Calculated properties

compound & system & theory & remark & length of the new P-O bond in the product [Å] \\
\hline
amorphous Si$_{2}$N$_{2}$O substrate exposing 1.7 NH$_{2}$, 3.4 OH and 3.4 NH sites per square nanometer & reaction O-H* + PH2(tBu) → O-PH(tBu)* + H2 (PH2(tBu) = (tert-butyl)phosphine), 1.18 nm² cell & r2SCAN+rVV10 & its edge-sharing tetrahedra may be unusually reactive; one patch of a glass that a learned potential made; the slab has a lower form & 1.63 \\